α-quartz SiO<sub>2</sub>, Zr-O pair (Zr<sub>Si</sub>–O<sub>i</sub>), net magnetization 0 μB (q = 0), 1 μB (q = -1) | DFT-HSE06 (remark: a lower electronic state was found; such energies were too low in their lab check) | vertical photoionization energy (electron release from charge -1) 6.92 eV | vertical emission energy if radiative (hole capture at charge -1) 0.90 eV
ordered Hf<sub>0.5</sub>Zr<sub>0.5</sub>O<sub>2</sub> (space group #7), Ta-H pair (Ta<sub>Hf</sub>–H<sub>i</sub>), net magnetization 0 μB (q = -2), 1 μB (q = -3) | HISS (remark: such values missed their lab check) | vertical photoionization energy (electron release from charge -3) 1.54 eV